clean W(110) surface, reaction SiH3(NSi2H6) → SiH2(NSi2H6)* + H* at a full inhibitor layer of aniline (bound by aniline → C6H6N* + ½ H2; 2.0 per nm²), 1.48 nm² supercell by rev-vdW-DF2//r2SCAN+rVV10 (remark: not checked against measurements; other bonds change too) -> reaction energy (from the separated reactants to the adsorbed products) -3.70 eV
oxygen vacancy in amorphous In–Ga–Zn–O (In:Ga:Zn = 4:1:1), N = 174 atoms, sample 7 by DFT-r2SCAN (remark: a learned potential made the glass; not checked against measurements) -> mean energy over all O sites, relative to the most stable form found (charge +2, each only locally relaxed) 1.49 eV, standard deviation of the energy over all O sites (charge +2, each only locally relaxed) 0.69 eV
amorphous-phase InGaZnO$_4$, In atom (neighbours O at 2.06, 2.06, 2.11 and 2.14 Å; nearest metal Ga at 3.02 Å; 2.18 Å from the defect) at an O vacancy (charge +1; the missing O was bonded to 3 In; nearest metals In at 1.9 Å, In at 2.0 Å, In at 2.2 Å, Zn at 3.1 Å and In at 3.2 Å) by LAK on r2SCAN geometries (remark: not checked against measurements; a learned potential made the glass; it may ionize in a larger cell; the isotropic part lacks core polarization; this form is never the stable one in HSE06) -> isotropic ¹¹⁵In hyperfine coupling 182 MHz, principal ¹¹⁵In hyperfine value (smallest in size) 172 MHz, principal ¹¹⁵In hyperfine value (middle in size) 175 MHz, principal ¹¹⁵In hyperfine value (largest in size) 199 MHz
pair of neutral P and Co atoms in vacuum, lowest state identified, atoms colliding head-on, vs. initial relative kinetic energy by scalar-relativistic r2SCAN (remark: not checked against measurements) -> distance of closest approach (at 300 eV) 0.680 Å, distance of closest approach (at 1000 eV) 0.4626 Å, distance of closest approach (at 3000 eV) 0.308 Å
CCHCHCHC(a) → CHCHC(a) + CHC(a) at the Si-terminated NiSi$_2$(111) surface by rev-vdW-DF2 (remark: the surface itself rearranges) -> C-C distance in the transition state (breaking bond) 1.96 Å, magnitude of the transition state's imaginary frequency (rigid slab) 463 cm-1, net Bader charge on the adsorbate in the transition state -3.27 e, zero-point correction to the forward barrier -0.11 eV
HI on Si-terminated tetragonal WSi$_2$(112) by rev-vdW-DF2 (remark: this method missed its lab check; some starts fell apart, so it may be short-lived) -> adsorption energy (negative if bound) -0.34 eV
CH3CH(CH3)NCH adsorbed on Ni(111) by RPBE//rev-vdW-DF2 (remark: the same calculation in rev-vdW-DF2 missed its lab check) -> formation energy (against CH4(g), NH3(g) and H2(g)) 4.59 eV
CH$_2$NH$_2$(ads) on Al$_3$Ta(110) with Al termination by r2SCAN+rVV10//rev-vdW-DF2 (remark: the same calculation in rev-vdW-DF2 missed its lab check) -> formation energy (against CH4(g), NH3(g) and H2(g)) 0.40 eV
bare Mo(110), Cl atom (bonded to Si, and to Mo of the surface) of intact adsorbed SiH2Cl2, coverage 0.89 per nm² by r2SCAN ΔSCF on r2SCAN+rVV10 geometries (remark: not checked against measurements; at best metastable, as a reacted form is lower) -> core-level Cl 2p3/2 binding-energy shift (relative to Cl bonded to Si in gaseous SiH2Cl2, after adding the adsorbate-free surface's work function) -2.95 eV, initial-state part of the Cl 2p3/2 shift (relative to Cl bonded to Si in gaseous SiH2Cl2, after adding the adsorbate-free surface's work function) 0.17 eV, final-state (screening) part of the Cl 2p3/2 shift (relative to Cl bonded to Si in gaseous SiH2Cl2, after adding the adsorbate-free surface's work function) -3.12 eV
gas-phase reaction ZnH(tBu) → ZnH + tBu by a collision-limit estimate on CCSD(T)//PBE0-D3(BJ) (remark: not checked against measurements) -> log10 of an upper bound on the high-pressure rate constant in s⁻¹ (200 °C) -11.2, log10 of an upper bound on the high-pressure rate constant in s⁻¹ (300 °C) -6.0, log10 of an upper bound on the high-pressure rate constant in s⁻¹ (400 °C) -2.4
α-cristobalite SiO2(101) with 4.9 single silanols per nm², reaction O-Zr(NMe2)3* → O-ZrH(NMe2)2* + MeN=CH2 (β-hydride elimination; following O-H* + Zr(NMe2)4 → O-Zr(NMe2)3* + HNMe2; the grafted Zr is bonded to one O and one OH of the surface), 1.63 nm² cell by transition-state theory on HSE06-D3(BJ)//r2SCAN+rVV10 (remark: not checked against measurements; the products lie above the transition state) -> log10 of the rate constant of crossing the barrier in s⁻¹ (100 °C) -10.4, log10 of the rate constant of crossing the barrier in s⁻¹ (200 °C) -5.6, log10 of the rate constant of crossing the barrier in s⁻¹ (300 °C) -2.5, log10 of the rate constant of crossing the barrier in s⁻¹ (400 °C) -0.3
a single Ir adatom on two layers of pseudomorphic Ru on Ir(111) by DFT-PBEsol (remark: not checked against measurements; the added element's arrangement is assumed) -> hopping diffusion barrier in the easiest direction 0.631 eV
clean (001) surface of C54-type TiSi$_2$, reaction Ru(dmbd)(CO)3 → Ru(dmbd)(CO)2* + CO* (Ru(dmbd)(CO)3 = tricarbonyl(2,3-dimethylbutadiene)ruthenium), 1.57 nm² supercell by r2SCAN+rVV10 (remark: other bonds change too; the slab has a lower form) -> Ru-C distance at the transition state (a bond that the reaction breaks) 2.36 Å, lower bound on the transition state's imaginary frequency 259 cm-1
an adlayer of atomic C on Mo/Si-terminated tetragonal MoSi2(110), 1.25 nm² cell by rev-vdW-DF2 (remark: not checked against measurements; the surface itself rearranges; may be far too high, as forms that rebuild the surface were set aside) -> mean formation energy per adsorbate (8.8 per nm², against CH4(g) and H2(g)) 2.26 eV
bare Cu(111), tricarbonyl(2,3-dimethylbutadiene)ruthenium adsorbed on a full inhibitor layer of aniline (bound by aniline → C6H6N* + ½ H2; 5.4 per nm²), less one molecule per cell,, 1.48 nm² cell, gas at 10 Pa by transition-state theory on optB88-vdW//r2SCAN+rVV10 (remark: not checked against measurements; with estimated vibrations) -> log10 of the equilibrium fractional coverage by the intact molecule, ignoring reactions (250 °C) -8.9
PH* + * → H* + P* on Al-terminated θ-CuAl$_2$(001), with * a surface site by harmonic transition-state theory on optB88-vdW//rev-vdW-DF2 (remark: the same calculation in rev-vdW-DF2 missed its lab check on barriers) -> log10 of the forward rate constant in s⁻¹ (200 °C) 10.3, log10 of the forward rate constant in s⁻¹ (300 °C) 10.8, log10 of the forward rate constant in s⁻¹ (400 °C) 11.1, log10 of the backward rate constant in s⁻¹ (300 °C, per site at unit coverages) 6.8
bare Ge(100), with buckled dimers (p(2×2)), O atom (bonded to Mo) of intact adsorbed MoO2Cl2, coverage 0.78 per nm² by r2SCAN ΔSCF on r2SCAN+rVV10 geometries (remark: its lab check passed, but had no case like this; less sure, as electrons probably drifted into a level that the hole pulls down) -> core-level O 1s binding energy (from the vacuum level of the adsorbate-free surface, calibrated to one measured line) 535.68 eV
ZnMe2 adsorbed on hydroxylated α-Al2O3(0001), with 15.3 bridging OH per nm², molecular adsorption, coverage 0.73 nm⁻² by ωB97M-V//r2SCAN+rVV10 (remark: not checked against measurements) -> adsorption energy (negative if bound) -0.78 eV
β-Si3N4 in P63/m, N on Si's site, net spin 1 μB at charge -2 and 0 μB at charge -3 by HISS -> mass-weighted displacement ΔQ between the charge states (-2/-3) 2.70 amu^½ Å, largest displacement of an atom between the charge states (-2/-3) 0.50 Å
pair of neutral Rb and Ba atoms in vacuum, lowest electronic state found, interaction energy divided by the bare nuclear Coulomb repulsion by scalar-relativistic r2SCAN (remark: not checked against measurements) -> screening function (0.35 Å apart) 0.0945, screening function (0.4 Å apart) 0.0739, screening function (0.45 Å apart) 0.0593, screening function (0.5 Å apart) 0.0487, screening function (0.6 Å apart) 0.0341, screening function (0.7 Å apart) 0.0236
free-standing (100) slab of antipolar orthorhombic (Pbca) HfO$_2$ with 6 cation layers, orientation given for a 10.0 × 5.2 × 5.0 Å bulk cell, each surface carrying 2 adsorbed NH$_3$ per 26 Å² by LDA on r2SCAN+rVV10 geometries (remark: not checked against measurements) -> surface energy (mean of both faces, relative to the crystal and free NH3 at 0 K) 0.26 J/m², energy relative to the bulk monoclinic (P21/c) phase and free NH3 at 0 K 98.7 meV per cation, energy of the crystal that it was cut from relative to the bulk monoclinic (P21/c) phase 28.9 meV per cation, energy change from the bare film (per NH3 taken up, negative if favorable) -1.570 eV
GaP in F$\bar{4}$3m, no. 216, Mg on Ga's site at the coherent twin boundary on (111), ortho-twin, in the -1 charge state by HSE06 on r2SCAN geometries (VASP) (remark: not checked against measurements; uncertain by about 0.005 eV from the potential step across the fault) -> segregation energy (on the site nearest the fault plane, negative if bound, from the side of the polar fault on which the guest's energy is lower) -0.023 eV
pair of neutral Li and Ca atoms in vacuum, in the lowest electronic state located by scalar-relativistic r2SCAN -> energy of the next electron configuration found above the lowest (0.07 Å apart) 0.98 eV, energy of the next electron configuration found above the lowest (0.1 Å apart) 0.86 eV, energy of the next electron configuration found above the lowest (0.125 Å apart) 1 eV, energy of the next electron configuration found above the lowest (0.7 Å apart) 0.31 eV, energy of the next electron configuration found above the lowest (0.8 Å apart) 0.04 eV, energy of the next electron configuration found above the lowest (0.9 Å apart) 0.08 eV
reaction Ru(acac)3(g) + 3/2 CH3CH(CH3)OH(g) → Ru(s) + 3/2 CH3C(CH3)O(g) + 6 C2H4(g) + 3 CO2(g), acac: acetylacetonate by RPBE//rev-vdW-DF2 (remark: this method missed its lab check, putting depositions too far uphill) -> electronic reaction energy 1.52 eV, reaction free energy with each gas at 1 bar (200 °C) -5.16 eV, reaction free energy with each gas at 1 bar (300 °C) -6.41 eV, reaction free energy with each gas at 1 bar (400 °C) -7.66 eV
the Σ77 (645)[11-2] symmetric tilt grain boundary in CsCl-type NiAl by DFT-r2SCAN (remark: not checked against measurements) -> work of cleaving the perfect crystal on the boundary's planes 4.42 J/m²
amorphous In-Ga-Zn oxide (In:Ga:Zn = 5:1:3), Zn atom (neighbours O at 1.93, 1.94 and 2.02 Å; H at 1.65 Å; nearest metal Zn at 2.99 Å; 1.65 Å from the defect) at an O vacancy holding one H (charge -1; as H on metal; the missing O was bonded to 1 Ga and 2 Zn; nearest metals Zn at 2.0 Å, Zn at 2.0 Å, Ga at 2.1 Å, In at 2.6 Å and Ga at 3.3 Å) by DFT-r2SCAN (remark: not checked against measurements; a learned potential made the glass; metals trap two of the electrons, and in HSE06 such forms are almost never as stable as charge +1; without the cell's charged background, about 0.2 eV higher per unit of positive charge; with the core hole its sign may differ) -> initial-state Zn 1s binding-energy shift (relative to its element's mean in the defect-free film) 0.59 eV, initial-state Zn 1s binding-energy shift (relative to the same atom without the defect) 0.73 eV
inward diffusion of F at the Al/Co-terminated CoAl(110) surface, 1.5 F atoms/nm², from its most stable site on the surface to that up to 2.15 Å deep by RPBE + harmonic transition-state theory on rescaled rev-vdW-DF2 geometries and vibrations (remark: not checked against measurements) -> log10 of the rate constant in s⁻¹ (200 °C) -32.4, log10 of the rate constant in s⁻¹ (300 °C) -24.6, log10 of the rate constant in s⁻¹ (400 °C) -19.2
ferroelectric LiNbO3 in R3c, Mo on Li's site by G0W0 from r2SCAN + r2SCAN relaxation energies (remark: less sure for a partly filled d or f shell; an unsure finite-size correction; the host's gap is unsure; not converged with the cell's size; not checked against measurements) -> transition level above valence band (+5/+4) 2.64 eV
Cl substituting for Si at the coincidence interface of tetragonal WSi2(110) with Ta-terminated WC-type TaN(0001), one solute atom per 0.71 nm², matched at 4:9 surface cells, rotated by 0.2°, TaN strained by 3.1% and 2.3% by DFT-r2SCAN (remark: not checked against measurements; an idealized interface, with no sites tried inside the TaN; the host has moments that may be an artifact; the conductor would break within itself first) -> free-surface segregation energy from a substitutional site in bulk WSi2 (negative if bound) (solute on the WSi2 fracture surface) -5.56 eV
gas-phase reaction Hf(NMe2)3(NEtMe) → Hf(NHMe)(NMe2)3 + C2H4 by r2SCAN-D4//PBE0-D3(BJ) (remark: not checked against measurements) -> activation enthalpy at 298 K (one step) 266.6 kJ/mol
InP in F$\bar{4}$3m, no. 216, ordered alloy with S on 1 of 8 P sites, In$_8$P$_7$S (F$\bar{4}$3m), uncharged cell by DFT-r2SCAN -> mean lattice constant a (of the host's cell) 5.942 Å, volume change per S atom (from the pure host) 7.5 Å³
prereaction complex for the ligand exchange MoO$_2$Cl$_2$(g) + Al(CH$_3$)$_3$(g) → MoO$_2$(CH$_3$)Cl(g) + Al(CH$_3$)$_2$Cl(g), in the singlet electronic state by r2SCAN-D4//ωB97X-D3(BJ) (remark: not checked against measurements) -> enthalpy at 298 K relative to the separated reactants -44.0 kJ/mol